Simulation summary

Task: estimate the PBEsol on HSE06 geometries result for a Ge dangling bond (backed by three Ge) with added F (charge 0; 0.1 Å into the amorphous Al2O3 from the interface; nearest its centre are F at 1.0 Å, Ge at 1.0 Å and O at 2.0 Å) in a stack of Al2O3/Ge(001) (remark: atoms' shifts narrowly missed their lab check; one small model of the interface; includes a wider rearrangement of the stack).
Answer: initial-state Ge 2p binding-energy shift caused by the defect (one atom 4.1 Å from the defect's centre) 0.05 eV, initial-state O 1s binding-energy shift caused by the defect (one atom 4.2 Å from the defect's centre) -0.05 eV, initial-state Ge 2p binding-energy shift caused by the defect (one atom 4.2 Å from the defect's centre) -0.16 eV, initial-state O 1s binding-energy shift caused by the defect (one atom 4.4 Å from the defect's centre, the lower in value of 2 sorts there) -0.41 eV, initial-state O 1s binding-energy shift caused by the defect (one atom 4.4 Å from the defect's centre, the higher in value of 2 sorts there) 0.01 eV and initial-state Ge 2p binding-energy shift caused by the defect (one atom 4.4 Å from the defect's centre) 0.09 eV